Simulation summary

Task: estimate the rev-vdW-DF2//r²SCAN+rVV10 result for the reaction toluidine → toluidine* (which only swaps a proton with the surface; toluidine = p-toluidine) on amorphous HfO2 with 6.7 OH per nm² (1.19 nm² cell) (remark: not checked against measurements; one patch of a glass that a learned potential made; other bonds change too; the step only swaps a proton, and leaves the molecule whole).
Answer: ΔEr for forming the adsorbed products from the non-interacting reactants -1.30 eV

Task: estimate the ωB97M(2)//PBE0-D3(BJ) result for the gas-phase reaction Se(NMe2)2 + H2O → Se(NMe2)(OH) + HNMe2 (remark: not checked against measurements).
Answer: ΔH(298 K) of reaction 27.3 kJ/mol

Task: estimate the r²SCAN ΔSCF on r²SCAN+rVV10 geometries result for a surface Ru atom (bonded to O and 9 Ru, and to 2 C of the adsorbate; 1.0 Å below the adsorbate-free surface's top heavy atom) beside intact adsorbed benzaldehyde on Ru(0001), with a quarter layer of O in hcp hollows (2×2) (coverage 0.99 per nm²) (remark: its lab check passed, but had no case like this; a bond of the surface opens).
Answer: Ru 3d5/2 binding energy (referenced to the Fermi level, calibrated to one measured line) 280.00 eV, Ru 3d5/2 binding energy shift relative to the substrate peak 0.01 eV, ΔBE_initial(Ru 3d5/2) vs. substrate peak 0.04 eV and ΔBE_final(Ru 3d5/2) vs. substrate peak -0.03 eV

Q: What does scalar-relativistic ωB97M-V give for an isolated pair of neutral Li and B atoms (lowest electronic state found, relative to the separate atoms) (remark: not checked against measurements)?
A: The interaction potential at an internuclear distance of 0.05 Å is 3294.0 eV, the interaction potential at an internuclear distance of 0.07 Å is 2136.1 eV, the interaction potential at an internuclear distance of 0.1 Å is 1313.7 eV, the interaction potential at an internuclear distance of 0.125 Å is 954.2 eV, the interaction potential at an internuclear distance of 0.15 Å is 726.6 eV and the interaction potential at an internuclear distance of 0.2 Å is 457.8 eV.

Task: estimate the PBE0-D3(BJ)/SMD//B3LYP-D4 with no outer waters result for the aqueous conversion of [In(C6H4O2)(OH)(H2O)3] (octahedral, singlet, ligand bound by 2 phenolic O) to [In(C6H4O2)(OH)(H2O)2] (trigonal bipyramidal, singlet, ligand bound by 2 phenolic O) (balanced by liquid water; ligand, in any protonation state: catecholate) (remark: not checked against measurements).
Answer: standard free energy change ΔG° at 25 °C 10.1 kJ/mol

Q: What does LAK on r²SCAN geometries give for an O atom (bonded to 1 Ga and 3 Zn; 2.71 Å from the defect) at an O vacancy holding two H (charge +2; as one H on metal and a hydroxyl; the missing O was bonded to 1 In, 1 Ga and 2 Zn; nearest metals Zn at 1.8 Å, Zn at 2.0 Å, Ga at 2.2 Å, In at 2.9 Å and Zn at 3.3 Å) in amorphous In-Ga-Zn-O (In:Ga:Zn = 2:1:2) (remark: such values missed their lab check; a learned potential made the glass)?
A: The oxygen-17 quadrupolar coupling C_Q is -3.56 MHz.

Task: estimate the r²SCAN+rVV10 result for a surface Si atom (bonded to 3 N, and to F of the adsorbate; 1.4 Å below the adsorbate-free surface's top heavy atom) beside reacted XeF2 (split into Xe (with no bond to the surface), F (with no bond to the surface) and F (on Si)) on β-Si3N4(0001) with 6.0 NH2 and 6.0 NH per nm² (coverage 0.67 per nm²) (remark: other products may be lower).
Answer: shortest Si–N bond length 1.71 Å, longest Si–N bond 1.75 Å and surface–adsorbate Si–F bond length 1.64 Å

Q: What does ωB97M-V//ωB97X-D3(BJ) give for gaseous GeH2Br (name: bromogermyl radical)?
A: The Ge 4p component of the MO emptied upon vertical ionization is 56 %, the Br 4p component of the MO emptied upon vertical ionization is 18 %, the Ge 4s component of the MO emptied upon vertical ionization is 12 %, the H 1s component of the MO emptied upon vertical ionization is 10 % and the root-mean-square radius of the orbital emptied on vertical ionisation is 1.8 Å.